Compound; Symmetry; System; Method; Remark; low-frequency dielectric constant
Ca3MoO6; R-3; -; DFT-PBEsol; -; 16.5
BeAl2SiN4; I-42m; -; DFT-r2SCAN; -; 8.6
Na2CdSnS4; I-4; +2.25% [110]/[001] shear strain; DFT-r2SCAN; -; 7.3
Ba2TeH2; P-3m1; under an applied pressure of 8 GPa; DFT-r2SCAN; -; 8.9
MgSbSe2Br; C2/m; -; DFT-PBEsol; -; 23.8
CaZn7O8; P3m1; -; DFT-PBEsol; doubtful; 9.9
KAlSiO4; I-4; +2.4% biaxial strain in the (110) plane; DFT-PBEsol; -; 6.3
CuGaC4P2N2; Cmm2; -; DFT-PBEsol; -; 3.9